## rhombohedral Au$_3$S$_8$ (gold sulfide) in R$\bar{3}$, #148
a learned potential, on a structure that the potential relaxed and DFT didn't results
volume after relaxation with a machine-learning interatomic potential instead of DFT: 25.37 Å³ per atom
ΔE$_f$ with both energy and relaxation from an ML potential instead of DFT: 0.193 eV/atom
MLP-predicted formation energy with respect to competing phases for a structure relaxed by the MLP only, without DFT: 193 meV atom⁻¹

## CaTiN2 in Pmmn
r²SCAN+rVV10 results
calculated density: 3.64 g/cm^3
E$_{hull}$ (compound itself excluded from the hull): -87 meV atom⁻¹
crystal binding energy relative to isolated atoms: 5.88 eV/atom

## monoclinic TlFeSe$_2$ (thallium iron selenide) in C2/m, #12
r2SCAN meta-GGA results
electron band mass: 4.08 m₀

## orthorhombic DyPdGa$_2$ intermetallic in Cmcm, #63
r2SCAN meta-GGA results
remark: 4f moments left out
magnetic moment: 0.00 μB/atom

## monoclinic Ca$_2$ScSbO$_6$ in P2$_1$/c, #14
Boltzmann equation in r²SCAN results
orientationally averaged κ$_{lat}$ at room temperature from r2SCAN: 6.93 W m⁻¹ K⁻¹

## monoclinic HgTe$_2$O$_5$ in P2$_1$/c, #14
r²SCAN+rVV10 results
total (electronic + ionic) dielectric constant: 14.1

## tetragonal Y$_2$ScSi$_2$ (yttrium scandium silicide) in P4/mbm, #127
r²SCAN+rVV10 results
calculated density: 4.18 g/cm^3
E$_{hull}$ (compound itself excluded from the hull): -5 meV atom⁻¹
crystal binding energy relative to isolated atoms: 5.36 eV/atom
Fermi-level density of states: 0.54 per eV per atom

## orthorhombic Cr$_2$SeSBr$_2$ in Pmm2, #25
r²SCAN+rVV10, averaged at 300 K results
avg. m$_h$*: 0.65 m₀

## Tc3B4C in P63/mmc
r2SCAN meta-GGA results
heat of formation: -0.31 eV/atom

## monoclinic (HF)$_2$(ClF$_3$) in Cm, #8
BSE on r²SCAN results
Bethe-Salpeter exciton binding energy E$_b$ of the first Cl 1s absorption peak: 7.6 eV

## Li8PbO6 in R-3
r²SCAN, averaged at 300 K results
avg. m$_h$*: 2.50 m₀

## tetragonal Cs$_2$ZrS$_2$Cl$_2$ in I4/mmm, #139
HSE06 hybrid DFT results
theoretical minimum direct band gap: 1.79 eV